We ran optB88-vdW on rev-vdW-DF2 geometries on an ordered monolayer of the phosphonic acid C10H6F17O3P (R-PO(OH)2 → RPO3* + H2, R = 1H,1H,2H,2H-perfluorodecyl) on bare Pt(111) (3.75 molecules per nm², 1 per cell) (remark: this kind of calculation missed its lab check; such changes were mostly too negative; noisy by about 0.05 eV) and found that its change in work function on coating is 0.66 eV.

We ran optB88-vdW on rev-vdW-DF2 geometries on an ordered monolayer of the sulfonic acid C12H26O3S (R-SO3H → RSO3* + ½ H2, R = dodecyl) on bare RuAl(110) (3.99 molecules per nm², 1 per cell) (remark: this kind of calculation missed its lab check; r2SCAN+rVV10's magnetism here may be an artefact; such changes were mostly too negative; noisy by about 0.05 eV) and found that its change in work function on coating is -2.47 eV.

We ran rev-vdW-DF2 on an ordered monolayer of the amine C4H11N (R-NH2 → RNH2*, R = butyl) on pristine (110) surface of rutile SnO2 (3.11 molecules per nm², 2 per cell) (remark: this kind of calculation missed its lab check; sensitive to the slab's thickness; such changes were mostly too negative) and found that its change in work function on coating (the step in the vacuum level, with no band bending) is -2.40 eV.

We ran rev-vdW-DF2 on an ordered monolayer of the phosphonic acid C8H19O3P (R-PO(OH)2 → RPO3H* + H*, R = octyl, H* on a surface anion) on uncoated hexagonal La2O3 (0001) (2.99 molecules per nm², 2 per cell) (remark: this kind of calculation missed its lab check; such changes were mostly too negative; protons moved, so the layer isn't quite the equation's product; includes a rearrangement of the surface) and found that its change in work function on coating (the step in the vacuum level, with no band bending) is -0.45 eV.

We ran BEEF-vdW on rev-vdW-DF2 geometries on an ordered monolayer of the aminosilane C14H16F17NSi (O-H* + R-SiMe2(NMe2) → O-SiMe2R* + HNMe2, R = 1H,1H,2H,2H-perfluorodecyl) on Si(111), with one OH on each top Si atom (3.13 molecules per nm², 2 per cell) (remark: this kind of calculation missed its lab check; such changes were mostly too negative) and found that its change in work function on coating (the step in the vacuum level, with no band bending) is 0.72 eV.

We ran r2SCAN+rVV10 on rev-vdW-DF2 geometries on an ordered monolayer of the sulfonic acid C10H5F17O3S (R-SO3H → RSO3* + ½ H2, R = 1H,1H,2H,2H-perfluorodecyl) on bare Al(111) (2.42 molecules per nm², 1 per cell) (remark: this kind of calculation missed its lab check; such changes were mostly too negative; a thicker slab binds a little more weakly) and found that its change in work function on coating is 0.06 eV.

When an ordered monolayer of the carboxylic acid C5H10O2 (R-COOH → RCOO* + H*, R = butyl, H* on a surface anion) on pristine (110) surface of rutile GeO2 (4.2 molecules per nm², 3 per cell) is calculated with optB88-vdW on rev-vdW-DF2 geometries (remark: this kind of calculation missed its lab check; sensitive to the slab's thickness; such changes were mostly too negative; protons moved, so the layer isn't quite the equation's product), the change in work function on coating (the step in the vacuum level, with no band bending) is -2.53 eV.

We ran r2SCAN+rVV10 on rev-vdW-DF2 geometries on an ordered monolayer of the thiol C18H38S (R-SH → RS* + ½ H2, R = octadecyl) on Ru(0001) (clean surface) (5.29 molecules per nm², 1 per cell) (remark: this kind of calculation missed its lab check; such changes were mostly too negative) and found that its change in work function on coating is -2.46 eV.

When an ordered monolayer of the thiol C10H5F17S (R-SH → RS* + ½ H2, R = 1H,1H,2H,2H-perfluorodecyl) on Rh(111) (clean surface) (2.3 molecules per nm², 1 per cell) is calculated with BEEF-vdW on rev-vdW-DF2 geometries (remark: this kind of calculation missed its lab check; such changes were mostly too negative), the change in work function on coating is -0.09 eV.

We ran optB88-vdW on rev-vdW-DF2 geometries on an ordered monolayer of the amine C10H6F17N (R-NH2 → RNH2*, R = 1H,1H,2H,2H-perfluorodecyl) on bare tetragonal SrTiO3(001), TiO2-ended (2.2 molecules per nm², 2 per cell) (remark: this kind of calculation missed its lab check; such changes were mostly too negative) and found that its change in work function on coating (the step in the vacuum level, with no band bending) is -0.97 eV.

We ran rev-vdW-DF2 on an ordered monolayer of the carboxylic acid C9H18O2 (R-COOH → RCOO* + ½ H2, R = octyl) on bare (0001) surface of θ-TaN ending in an Ta layer (5.38 molecules per nm², 2 per cell) (remark: this kind of calculation missed its lab check; such changes were mostly too negative; a carboxylate has bent over, and binds through its carbon too) and found that its change in work function on coating is -1.70 eV.

When an ordered monolayer of the amine C4H11N (R-NH2 → RNH2*, R = butyl) on bare rutile TiO2(110) (3.49 molecules per nm², 2 per cell) is calculated with BEEF-vdW on rev-vdW-DF2 geometries (remark: this kind of calculation missed its lab check; sensitive to the slab's thickness; such changes were mostly too negative), the change in work function on coating (the step in the vacuum level, with no band bending) is -2.05 eV.